First-principles data

Q: What does r2SCAN+rVV10 give for the band of the O-H stretch of OH bonded to two Al (the lower in wavenumber of 2 such; one mode per cell) on amorphous Al2O3 with 7.2 OH per nm² (1.1 nm² cell) (remark: one small patch, and a learned potential made the glass)?
A: The mean internuclear distance r of the bonds taking part in the stretch is 0.966 angstrom and the Cartesian interatomic force constant along the bond is 47.2 eV/Å².

Q: What does rev-vdW-DF2 give for the band of the O-H stretch of weakly hydrogen-bonded OH bonded to Si (the lower in wavenumber of 2 such; one mode per cell) at the reacting site before the step Sn-O-H* + HfCl4 → Sn-O-HfCl3* + HCl (earlier: SnCl4 binds at O-H and loses Cl as HCl, then H2O replaces the grafted group's Cl with OH, releasing HCl (three times)) on SiO2(101) (α-cristobalite, 4.9 single silanols/nm²) (in-plane cell area of 1.6 nm²)?
A: The mean internuclear distance r of the bonds taking part in the stretch is 0.982 angstrom.

Task: estimate the rev-vdW-DF2 result for the band of the Si-B stretch of BH2 bonded to two Si (the lower in wavenumber of 2 such; one mode per cell) at the reacting site after the step BH3(g) + H* → BH2* + H2(g) (at a surface Si atom) on H/Si(001)-(2×1) (in-plane cell area of 2.4 nm²) (remark: other bonds also changed, which the equation doesn't show; the product may have lower forms).
Answer: mean internuclear distance r of the bonds taking part in the stretch 2.095 angstrom

Task: estimate the rev-vdW-DF2 result for the band of the Al-O stretch of O bonded to Al and two Zn (mixed with the skeletal bend at Zn bonded to four O; one mode per cell) at the reacting site before the step O-AlCl2* + H2O → O-AlCl(OH)* + HCl (earlier: AlCl3 monomer binds at O-H and loses Cl as HCl) on InGaZnO4 (amorphous, surface OH: 6.9 nm⁻²) (in-plane cell area of 1.2 nm²) (remark: one small patch, and a learned potential made the glass).
Answer: mean internuclear distance r of the bonds taking part in the stretch 1.742 angstrom

Task: estimate the r2SCAN+rVV10 result for the band of the antisymmetric N-H stretch of NH2 bonded to Hf (the lower in wavenumber of 2 such; one mode per cell) at the reacting site after the step N-HfCl2(NH2)* + NH3 → N-HfCl(NH2)2* + HCl (earlier: HfCl4 binds at N-H and loses Cl as HCl, then NH3 replaces the grafted group's Cl with NH2, releasing HCl) on (0001)-oriented β-Si3N4 with 6.0 NH2 and 6.0 NH surface species per nm² (in-plane cell area of 1.5 nm²) (remark: the product may have lower forms).
Answer: mean internuclear distance r of the bonds taking part in the stretch 1.019 angstrom and Cartesian interatomic force constant along the bond 39.7 eV/Å²

Task: estimate the r2SCAN+rVV10 result for the band of the C-C stretch of CH bonded to two C and Ir (mixed with the bend of CH bonded to two C and Ir; the highest in wavenumber of 3 such; one mode per cell) at the reacting site after the step RuCp2 → Ru(C5H5)* + C5H5* on Ir(111) (clean) (in-plane cell area of 1.0 nm²) (remark: the product may have lower forms).
Answer: mean internuclear distance r of the bonds taking part in the stretch 1.458 angstrom, Cartesian interatomic force constant along the bond 23.8 eV/Å² and relative contribution of the named vibration to the band 52 %

Task: estimate the GGA-PBEsol result for the band of the N-H stretch of NH bonded to two Hf and Mo (one mode per cell) at the reacting site after the step N-H* + MoO2Cl2 → N-MoO2Cl* + HCl on amine-functionalized monoclinic HfO2(001) (3.8 bridging NH2 per nm², 3.8 bridging OH per nm²) (in-plane cell area of 1.1 nm²) (remark: the product may have lower forms).
Answer: mean internuclear distance r of the bonds taking part in the stretch 1.027 angstrom